Calculations on a random substitutional alloy of Y1.25Gd0.75O3 [Ia-3, no. 206] with DFT (r2SCAN) yield a cell volume per atom of 15.2 Å³/atom.